Si dangling bond (backed by three O) after S addition, near the SiO2/Si(110) interface, within non-crystalline SiO2, 4.3 Å from interface no. 2; HSE06 (remark: one site in one model; this method missed its lab check); isotropic 33S hyperfine splitting constant of the atom bearing the most spin density, in the 0 charge state 14.0 MHz